{"compound": "TiTaNb2N4", "space_group": "P4mm", "system": "on the lattice of HfTaNb2N4", "method": "OFR2", "density of states within about 0.2 eV of the Fermi level [states/eV per atom]": 0.468}
{"compound": "CrNi5", "space_group": "P-62m", "method": "HISS", "density of states within about 0.2 eV of the Fermi level [states/eV per atom]": 0.323, "spin polarisation near the Fermi level [%]": -39.90, "largest spin moment on one atom [μB]": 3.646}
{"compound": "Ge2Sn", "space_group": "Imm2", "method": "TASK", "density of states within about 0.2 eV of the Fermi level [states/eV per atom]": 0.004}
{"compound": "ScZrNi2", "space_group": "P4/mmm", "method": "HISS+SOC", "density of states within about 0.2 eV of the Fermi level [states/eV per atom]": 0.606, "mean Fermi velocity [10⁵ m/s]": 5.309}
{"compound": "La2GaGe", "space_group": "Fm-3m", "method": "r2SCAN meta-GGA", "density of states within about 0.2 eV of the Fermi level [states/eV per atom]": 0.636, "mean Fermi velocity [10⁵ m/s]": 4.668, "Drude plasma energy (mean over directions) [eV]": 4.218, "resistivity times mean free path, ρλ (mean over directions) [10⁻¹⁶ Ω m²]": 18.81}
{"compound": "NiCu2In", "space_group": "P4/mmm", "system": "on the lattice of NiCu2Al", "method": "DFT-LDA", "density of states within about 0.2 eV of the Fermi level [states/eV per atom]": 0.426, "mean Fermi velocity [10⁵ m/s]": 6.546, "largest spin moment on one atom [μB]": 0.000}
{"compound": "W5Pt", "space_group": "Cmmm", "method": "AM05", "density of states within about 0.2 eV of the Fermi level [states/eV per atom]": 0.875}
{"compound": "NiAs-type ScTe", "space_group": "P63/mmc", "system": "+1% biaxial strain in the (11-20) plane", "method": "TPSS", "density of states within about 0.2 eV of the Fermi level [states/eV per atom]": 0.826, "mean Fermi velocity [10⁵ m/s]": 2.936}
{"compound": "MgZr2Au3", "space_group": "P4/mmm", "method": "r2SCAN+rVV10", "density of states within about 0.2 eV of the Fermi level [states/eV per atom]": 0.745}
{"compound": "CaCo2Si2", "space_group": "I4/mmm", "system": "+3% uniaxial strain along [110]", "method": "DFT-LDA", "density of states within about 0.2 eV of the Fermi level [states/eV per atom]": 0.551, "energy relative to the unstrained cell [meV/atom]": 9.506, "uniaxial stress, positive in tension [GPa]": 6.665}
{"compound": "Cu2Zn4GeSi", "space_group": "P-6m2", "system": "on the lattice of Rh2Zn4GeSi", "method": "r2SCAN meta-GGA", "density of states within about 0.2 eV of the Fermi level [states/eV per atom]": 0.300}
{"compound": "VIrPd", "space_group": "P63/mmc", "method": "GGA-PBEsol", "density of states within about 0.2 eV of the Fermi level [states/eV per atom]": 1.190, "shear modulus (Hill average) [GPa]": 86.87, "Young's modulus (Hill average) [GPa]": 235.5, "elastic constant C11 [GPa]": 425.9, "elastic constant C12 [GPa]": 258.7, "elastic constant C13 [GPa]": 138.2}
{"compound": "BaSrPtBr", "space_group": "P21/m", "method": "r2SCAN meta-GGA", "density of states within about 0.2 eV of the Fermi level [states/eV per atom]": 0.374}
{"compound": "Al2Pd3Zn", "space_group": "P4/mmm", "system": "on the lattice of Mg2Pd3Zn", "method": "LDA (VWN)", "density of states within about 0.2 eV of the Fermi level [states/eV per atom]": 0.434}
{"compound": "Zn2Al", "space_group": "C2/m", "system": "on the lattice of Au2Al", "method": "HISS", "remark": "doubtful: it relaxed to a cell whose proportions differ from the given one's by over 8%", "density of states within about 0.2 eV of the Fermi level [states/eV per atom]": 0.288}
{"compound": "GaZn2Ge", "space_group": "R3m", "method": "r2SCAN+SOC", "density of states within about 0.2 eV of the Fermi level [states/eV per atom]": 0.354, "mean Fermi velocity [10⁵ m/s]": 11.47}
{"compound": "NbTiGeSi3", "space_group": "C2", "system": "on the lattice of HfTiGeSi3", "method": "HSE06 hybrid DFT", "density of states within about 0.2 eV of the Fermi level [states/eV per atom]": 0.212}
{"compound": "W3Mo5", "space_group": "C2", "method": "r2SCAN+SOC", "density of states within about 0.2 eV of the Fermi level [states/eV per atom]": 0.491}
{"compound": "Au3Ag2", "space_group": "C2/m", "system": "-1.2% biaxial strain in the (001) plane", "method": "HSE06 hybrid DFT", "density of states within about 0.2 eV of the Fermi level [states/eV per atom]": 0.217, "energy relative to the unstrained cell [meV/atom]": 1.741, "mean in-plane stress, positive in tension [GPa]": -1.627}
{"compound": "W3NbC4", "space_group": "P-6m2", "method": "GGA-PBEsol", "density of states within about 0.2 eV of the Fermi level [states/eV per atom]": 0.310, "shear modulus (Hill average) [GPa]": 234.6, "Young's modulus (Hill average) [GPa]": 582.0, "elastic constant C11 [GPa]": 635.7, "elastic constant C12 [GPa]": 256.6, "elastic constant C13 [GPa]": 169.9}
{"compound": "Mn2FeRu", "space_group": "Pmm2", "system": "at 4 GPa", "method": "r2SCAN+rVV10", "density of states within about 0.2 eV of the Fermi level [states/eV per atom]": 1.068, "mean Fermi velocity [10⁵ m/s]": 3.418}
{"compound": "CaZn2GaAl", "space_group": "I-4m2", "method": "HSE06 hybrid DFT", "density of states within about 0.2 eV of the Fermi level [states/eV per atom]": 0.249}
{"compound": "TaAu", "space_group": "P4/nmm", "system": "+2.4% uniaxial strain along [100]", "method": "MN12-L", "density of states within about 0.2 eV of the Fermi level [states/eV per atom]": 0.710, "mean Fermi velocity [10⁵ m/s]": 5.474}
{"compound": "cubic ZrN", "system": "+1.5% biaxial strain in the (111) plane", "method": "HSEsol", "density of states within about 0.2 eV of the Fermi level [states/eV per atom]": 0.279, "mean Fermi velocity [10⁵ m/s]": 11.75}